DFT results

## Cu4ZrLu2Ca in R-3m, #166
MACE-MPA-0 (machine-learned potential) results
E_form: -0.16 eV/atom

## NiPtFeCr in P4mm, #99
DFT (PBEsol) results
remark: doubtful: it includes the strain energy of another functional's geometry
E_form: -0.03 eV/atom

## Pd3IrSi4 in P4mm, #99
SevenNet-l3i5 (machine-learned potential) results
C11: 172.3 GPa
C12: 195.1 GPa
C13: 162.1 GPa
C33: 249.9 GPa
C44: 47.21 GPa

## Ni2GeSi in Pmc21
DFT (PBEsol) results
volume: 12.5 Å³ per atom

## tin monoselenide, 2D form
DFT (PBE) results
frequency of the lowest Γ-point optical mode (negative values denote imaginary frequencies): 47.12 cm⁻¹

## half-Heusler BiNiY, +1.5% biaxial strain parallel to (001)
GW (G₀W₀@PBE) results
theoretical E_gap: 0.67 eV

## Cd2SSe in R-3m
r2SCAN meta-GGA results
D_calc: 6.433 g cm⁻³
nearest-neighbor distance averaged over all atoms: 2.772 Å
a: 3.943 Å
c: 19.32 Å
mean distance between the cadmium site and the 6 closest atoms: 2.789 Å

## rock-salt thallium(I) chloride
DFT (PBEsol) results
remark: without LO-TO splitting
ω_max(Γ): 77 cm⁻¹
measured: TlCl (CsCl type, Pm-3m): zone-centre TO phonon 63.02 cm⁻¹

## In4Ga4S3Se5 in P3m1, +6.75% shear strain between [1-100] and [0001]
PBE+D3 results
remark: doubtful: the cell's symmetry or starting geometry may have kept it from a lower structure
hole eff. mass (directional harmonic avg.): 0.374 m_0

## Ru3PbO8 in C2/m, #12
DFT (PBEsol) results
volume: 11.3 Å³ per atom

## NiMn2Fe in P4/mmm, #123, with the lattice vectors of FePt2Ni
DFT (PBE) results
remark: doubtful
magnetic moment: 2.58 Bohr magnetons per atom

## AlGaO3 in R32, #155
MACE-MPA-0 (machine-learned potential) results
volume: 9.3 Å³ per atom

## trirutile Al2TeO6
DFT (PBE) results
E_form: -2.07 eV/atom

## VWTiC2 in R3m, #160, +1.2% biaxial strain parallel to (0001)
PET-MAD-S 1.6 (machine-learned potential) results
volume: 11.3 Å³ per atom

## AlIn4BN6 in P3m1, #156
DFT (PBEsol) results
a: 3.360 Å
c: 16.09 Å
D_calc: 6.131 g cm⁻³
nearest-neighbor distance averaged over all atoms: 1.948 Å
smallest first-neighbour distance of indium: 2.109 Å
first-shell In bond distance (max.): 2.169 Å

## AlNbAs2Cl2 in P2/m
PBE+D3(BJ) results
a: 6.080 Å
cell length b: 3.011 Å
c: 6.649 Å
D_calc: 4.690 g cm⁻³
nearest-neighbor distance averaged over all atoms: 2.533 Å
β angle of the conventional unit cell: 97.81 deg

## AlGa2LuSe6 in R3, #146
r2SCAN meta-GGA results
average electron effective mass: 0.12 m_0

## NbN in I41md
PET-OMAD-S (machine-learned potential) results
frequency of the lowest Γ-point optical mode (negative values denote imaginary frequencies): 187.3 cm⁻¹

## Ga2LiNaSe4 in C222_1, #20
DFT (PBEsol) results
E_form: -0.81 eV/atom

## TaV3Si3Ge in Pmm2
PET-MAD-S 1.6 (machine-learned potential) results
remark: without LO-TO splitting
ω_max(Γ): 415 cm⁻¹

## L11 CuNi in R-3m, #166, -0.8% uniaxial strain parallel to [1-100]
DFT-LDA results
average band velocity magnitude at EF: 3.708 10⁵ m/s
strain energy: 0.745 meV atom⁻¹

## A15 V3Sb
DFT-LDA results
remark: doubtful: it includes the strain energy of another functional's geometry
E_form: -0.21 eV/atom

## Ga2Sc3Y2N7 in Imm2, #44
DFT (PBE) results
volume: 12.1 Å³ per atom

## Ti2ZnCdO6 in R3, #146
MACE-MPA-0 (machine-learned potential) results
remark: without LO-TO splitting
ω_max(Γ): 687 cm⁻¹